DFT results

Within HISS, Ru3WO8 (space group Immm) (remark: doubtful) is found to have a computed E_g of 1.17 eV.

the cesium rubidium gold bromide CsRb5Au2Br4 (space group C2/m) was studied in r²SCAN, where its minimum optical phonon frequency ω_min at the Γ point (imaginary modes negative) equals 32.38 cm^-1, its direction-averaged optical dielectric constant equals 2.783 and its zero-frequency electronic refractive index (directional average) equals 1.668.

Within HSE, ordered Sn0.375Ge0.625 (space group Pmm2) is found to have a formation energy of 0.06 eV per atom.

CrAu5 (space group P2/m) was studied in GGA-PBEsol (remark: not the ground state; doubtful: it relaxed to a cell whose proportions differ from the given one's by over 8%; without LO-TO splitting), where its highest-frequency Γ mode without LO–TO splitting equals 188 cm^-1.